Computed values

We ran PBE on a neutral Sb vacancy in LaSb2As3 (space group P-6m2) (24-atom cell) and found that its electronic DOS in a window of about ±0.4 eV centered on the Fermi energy is 0.423 states/eV per atom.
When YVSi2S2 (space group P4mm) is calculated with PBE, the electronic DOS in a window of about ±0.4 eV centered on the Fermi energy is 0.433 states/eV per atom, the spin polarisation in the vicinity of the Fermi level is 21.97 % and the maximum local spin moment is 0.485 Bohr magnetons.
We ran PBEsol on GaN₃Sc₂ (10-10) (space group P-3m1, #164) (10.9 Å thick) and found that its ionization potential (IP) is 4.40 eV.
We ran r²SCAN+D4 on a 2D sheet of CdCl₂ (space group R-3m, #166) (4-layer slab) and found that its electron affinity is 4.01 eV.
We ran r²SCAN0+D4 on an oxygen dopant on a fluorine site in cubic CaF₂ (site fraction 1/32) and found that its theoretical largest gap near EF is 7.484 eV, its theoretical HOMO-LUMO gap is 0.000 eV, its net μ_spin per cell is 1 Bohr magnetons and its maximum local spin moment is 0.906 Bohr magnetons. When undoped CaF2 (Fm-3m) is measured, the band gap is 12.2 eV.
We ran PBEsol on a neutral Si vacancy in CeCo2Si2 (space group I4/mmm) (25-atom cell) and found that its mean radial displacement of the defect's first coordination shell (positive outward) is 0.029 Å and its maximum host-atom displacement Δr_max is 0.093 Å.
We ran r2SCAN on HfMo2 (space group Fd-3m) and found that its electronic DOS in a window of about ±0.4 eV centered on the Fermi energy is 0.512 states/eV per atom.
We ran PBEsol on a neutral nitrogen self-interstitial in CN₅Zr₆ (space group P2/m, #10) (24 atoms per supercell) and found that its electronic DOS in a window of about ±0.4 eV centered on the Fermi energy is 0.264 states/eV per atom.